Calculations on orthorhombic intermetallic Nb<sub>4</sub>Mo<sub>3</sub>Ni [Pmmm] with MACE-MPA-0 (machine-learned potential) yield a Hill shear modulus of 70.23 GPa, a polycrystalline Young's modulus (Hill) of 190.6 GPa, a Voigt-Reuss-Hill Poisson ratio ν<sub>VRH</sub> of 0.357, a longitudinal wave speed c<sub>L</sub> in a polycrystal of 5.902 km/s, an aggregate shear-wave velocity V<sub>S</sub> of 2.783 km/s and a Debye temperature (elastic) of 366.7 K.

With GGA-PBEsol, we obtain for In3Ga2As5 [Imm2] a Hill shear modulus of 31.59 GPa, a polycrystalline Young's modulus (Hill) of 80.64 GPa, a Voigt-Reuss-Hill Poisson ratio ν<sub>VRH</sub> of 0.276, a Vickers hardness (empirical model) of 4.770 GPa, a longitudinal wave speed c<sub>L</sub> in a polycrystal of 4.307 km/s and an aggregate shear-wave velocity V<sub>S</sub> of 2.394 km/s.

With GGA-PBEsol, we obtain for Zn6MgS6Se [R3m] a Hill shear modulus of 29.03 GPa, a polycrystalline Young's modulus (Hill) of 76.88 GPa, a C11 of 121.3 GPa, a C12 of 51.97 GPa and a C13 of 43.92 GPa.

Calculations on rhombohedral In<sub>5</sub>P<sub>2</sub>Sb<sub>3</sub> [R3m] with PET-MAD-S 1.6 (machine-learned potential) yield a Hill shear modulus of 22.24 GPa, a polycrystalline Young's modulus (Hill) of 58.00 GPa, a C11 of 81.47 GPa, a C12 of 32.72 GPa, a C13 of 30.59 GPa and a C33 of 93.85 GPa.